Computed values

Task: estimate the GGA-PBEsol result for tetragonal PtVZr2 in P4/mmm, No. 123.
Answer: density of states within about 0.4 eV of the Fermi level 1.046 states/eV per atom

Task: estimate the HSE result for the neutral Va_Ir defect in tetragonal InIr2Ti2 in P4/mbm, No. 127 (40-atom supercell).
Answer: density of states within about 0.4 eV of the Fermi level 0.474 states/eV per atom

Task: estimate the r²SCAN+D3(BJ) result for the neutral Mg_Zn defect in rhombohedral ZnMg5 in R32, No. 155 (48-atom supercell) (remark: doubtful).
Answer: density of states within about 0.4 eV of the Fermi level 0.301 states/eV per atom

Task: estimate the WC result for monoclinic Cd7Al5Mn2 in C2, No. 5.
Answer: density of states within about 0.4 eV of the Fermi level 0.501 states/eV per atom, spin polarisation near the Fermi level -29.56 % and largest spin moment on one atom 2.735 μB